C4H7I2NTe2 (space group Cc) (+2.4% uniaxial strain along [001]) was studied in r2SCAN, where its directionally averaged hole effective mass (harmonic mean) equals 2.988 m0, its energy relative to the unstrained structure equals 0.317 meV per atom and its applied uniaxial stress (σ > 0 for tension) equals 0.237 GPa.

Within TM, potassium niobium vanadium sulfide (K2NbVS4) (space group P-6m2) (remark: doubtful: the gap is so narrow that the bands may be inverted) is found to have a directionally averaged hole effective mass (harmonic mean) of 0.696 m0.

Tl2SnSeTe (space group P2_1/m) was studied in r2SCAN, where its directionally averaged hole effective mass (harmonic mean) equals 0.231 m0 and its median optical transition energy E_med equals 2.760 eV.

Within PBEsol, Mn2RuC6N6 (space group P-31m) (remark: doubtful) is found to have a directionally averaged hole effective mass (harmonic mean) of 1.140 m0.

NaHg2GaS4 (space group I-42m) was studied in PBEsol, where its directionally averaged hole effective mass (harmonic mean) equals 0.337 m0, its Hill-averaged shear modulus G_H equals 13.96 GPa, its Hill-averaged Young's modulus equals 38.29 GPa, its C11 equals 70.48 GPa and its C12 equals 47.43 GPa.

C9H8BrNS (space group P-1) (at 0.5 GPa) was studied in rVV10 (remark: doubtful: the cells may differ in a second way, such as a distortion that only some of them made, so their differences needn't come from the stated change), where its directionally averaged hole effective mass (harmonic mean) equals 3.160 m0.

Pb2ZnS2Se (space group Cmc2_1) (-1.5% biaxial strain in the (001) plane) was studied in WC, where its directionally averaged hole effective mass (harmonic mean) equals 0.700 m0.

Mg2As2O7 (space group P-1) was studied in r2SCAN (remark: doubtful), where its directionally averaged hole effective mass (harmonic mean) equals 3.939 m0.

Rb2Na2AuBr2Cl (space group P2/m) was studied in HSE06 (remark: doubtful), where its directionally averaged hole effective mass (harmonic mean) equals 0.990 m0.

lithium gallium manganese oxide (LiGaMn2O6) (space group R3) (spins ferromagnetic) was studied in LMBJ, where its directionally averaged hole effective mass (harmonic mean) equals 3.951 m0 and its largest on-site spin moment equals 2.536 Bohr magnetons.

cadmium mercury zinc sulfide (CdHg3Zn4S8) (space group P3m1) was studied in PBEsol, where its directionally averaged hole effective mass (harmonic mean) equals 0.230 m0, its Hill-averaged shear modulus G_H equals 22.58 GPa, its Hill-averaged Young's modulus equals 60.89 GPa, its C11 equals 93.37 GPa and its C12 equals 51.63 GPa.

calcium indium aluminum fluoride (CaInAlF6) (space group P312) was studied in vdW-DF-C09, where its directionally averaged hole effective mass (harmonic mean) equals 1.599 m0.

sodium lead cobalt hydride (NaPbCoH6) (space group Cm) was studied in MGGAC, where its directionally averaged hole effective mass (harmonic mean) equals 1.050 m0.

Bi2Ge2O7 (space group C2/m) was studied in PBEsol (remark: doubtful: two programs disagree under PBEsol), where its directionally averaged hole effective mass (harmonic mean) equals 1.130 m0.

yttrium scandium gallium nitride (YScGa2N4) (space group I-4m2) was studied in LDA, where its directionally averaged hole effective mass (harmonic mean) equals 0.524 m0.

In6WO12 (space group R-3) (+3.6% shear strain between [1-100] and [0001]) was studied in r2SCAN, where its directionally averaged hole effective mass (harmonic mean) equals 2.615 m0, its energy relative to the unstrained structure equals 4.083 meV per atom and its shear stress τ equals 2.937 GPa.

Within LDA, Mg2SeS (space group P-4m2) (-3% uniaxial strain along [100], other dimensions held) (remark: doubtful) is found to have a directionally averaged hole effective mass (harmonic mean) of 0.574 m0.

Cd3HgS2Te2 (space group Pmm2) was studied in r2SCAN, where its directionally averaged hole effective mass (harmonic mean) equals 0.183 m0, its Hill-averaged shear modulus G_H equals 14.32 GPa, its Hill-averaged Young's modulus equals 39.16 GPa, its Poisson's ratio (Voigt–Reuss–Hill average) equals 0.367 and its longitudinal wave speed c_L in a polycrystal equals 3.397 km s⁻¹.

Within r2SCAN+D3(BJ), C4H2N4S4 (space group C2/c) (at 4.5 GPa) (remark: doubtful) is found to have a directionally averaged hole effective mass (harmonic mean) of 2.228 m0.

Within SCAN, LiNO3 (space group R-3c) (+1.5% uniaxial strain along [1-100], other dimensions held) (remark: doubtful) is found to have a directionally averaged hole effective mass (harmonic mean) of 3.669 m0.

C6H4F4Br2N2 (space group P-1) was studied in r2SCAN+D3(BJ) (remark: doubtful), where its directionally averaged hole effective mass (harmonic mean) equals 1.983 m0.

SbS2 (space group C2/m) (+1.5% biaxial strain in the (001) plane) was studied in LDA (remark: doubtful), where its directionally averaged hole effective mass (harmonic mean) equals 0.271 m0.

Within rVV10, C4H7I2NS2 (space group Cc) (at 2.5 GPa) (remark: doubtful) is found to have a directionally averaged hole effective mass (harmonic mean) of 2.459 m0.

YTaN2O (space group Fmmm) (on the lattice of LaTaN2O) was studied in mBEEF, where its directionally averaged hole effective mass (harmonic mean) equals 0.404 m0.

CdTiN2 (space group I-42d) was studied in MS1, where its directionally averaged hole effective mass (harmonic mean) equals 0.969 m0.

Within PBEsol, scotlandite (PbSO3) (+3.6% shear strain between [010] and [100]) is found to have a directionally averaged hole effective mass (harmonic mean) of 2.472 m0, an energy relative to the unstrained structure of 1.501 meV per atom and a shear stress τ of 0.971 GPa.

CsKMg2BiSb (space group Aem2) was studied in PBEsol, where its directionally averaged hole effective mass (harmonic mean) equals 0.424 m0.

InSeO3F (space group P-1) was studied in r2SCAN, where its directionally averaged hole effective mass (harmonic mean) equals 2.490 m0 and its median optical transition energy E_med equals 9.207 eV.

CdGe2O5 (space group P-1) was studied in AK13 (remark: doubtful), where its directionally averaged hole effective mass (harmonic mean) equals 5.442 m0.

Within GLLB-SC, KTlO (space group C2/m) is found to have a directionally averaged hole effective mass (harmonic mean) of 1.887 m0.

YCuGeS3 (space group P21/m) was studied in SG4, where its directionally averaged hole effective mass (harmonic mean) equals 0.971 m0.

monoclinic Ga2S3 (space group Cc) (+2.4% biaxial strain in the (001) plane) was studied in PBEsol, where its directionally averaged hole effective mass (harmonic mean) equals 0.740 m0, its energy relative to the unstrained structure equals 3.979 meV per atom and its ⟨σ_∥⟩ (tension positive) equals 1.364 GPa.